A C atom occupying a Hf lattice site in hafnium zirconate (P2$_{1}$, #4) (ordered phase of the alloy) was studied in r2SCAN (remark: this charge state isn't settled), where its d$_{min}$(C–O), q = +4 equals 1.27 Å and its off-centre displacement of the C atom at charge +4 equals 1.31 Å.